DFT results

tetragonal Ni₄Co₅ in I4/mmm, #139
functional: PET-OMat-S (machine-learned potential)
elastic stiffness c44: 138.7 GPa
VRH Poisson's ratio: 0.273
polycrystalline longitudinal sound velocity: 5.855 km/s
transverse elastic wave velocity in the polycrystal: 3.272 km/s
elastic-constant Debye temperature T_D: 490.9 K

KBe4As3 in P4/mmm
functional: CHGNet 0.3.0 (machine-learned potential)
elastic stiffness c44: 10.90 GPa
VRH Poisson's ratio: 0.358
polycrystalline longitudinal sound velocity: 3.768 km/s
transverse elastic wave velocity in the polycrystal: 1.772 km/s
elastic-constant Debye temperature T_D: 229.9 K